First-principles data

With PBEsol on HSE06 geometries, we obtain for Tc incorporated on the Hf sublattice in m-hafnia (charge 0, spin 3/2, about C1 symmetry, nucleus: Hf with 7 O at 2.04 to 2.22 Å, 3.17 Å from the atom with the most spin) a net spin on the atom (in its Voronoi cell) of 0.005 electrons.

Calculations on B incorporated on the Si sublattice next to vanadium incorporated on the Si sublattice in 4H-silicon carbide [P6<sub>3</sub>mc] (4H polytype, charge -1, spin 1/2, on the hexagonal site of Si and the quasi-cubic site of Si, about C1 symmetry, nucleus: Si with 4 C at 1.87 to 1.90 Å, 3.2 Å from the atom with the most spin) with r²SCAN on HSE06 geometries yield a net spin on the atom (in its Voronoi cell) of 0.010 electrons.